Simulation summary

Q: What does DD-PBE0 on HSE06 geometries give for Fe on Si's site in 4H-SiC (P63mc) (4H polytype, charge -2, spin 2, on the hexagonal site of Si, about Cs symmetry, nucleus: C with 3 Si at 1.82 Å and 1 Fe at 2.04 Å, 2.04 Å from the atom with the most spin, mean of 2 alike) (remark: sensitive to the k-mesh)?
A: The isotropic ¹³C hyperfine coupling a is -2.99 MHz, the axial ¹³C hyperfine coupling b (A∥ = a + 2b) is 1.65 MHz and the net spin on the atom (in its Voronoi cell) is 0.057 electrons.